Formula & Symmetry & Theory & ab-plane effective electron mass [m₀] & Electron m* (∥ c) [m₀] \\
\hline
Cu2HgO & I41/amd & DFT (r2SCAN) & 0.61 & 0.39 \\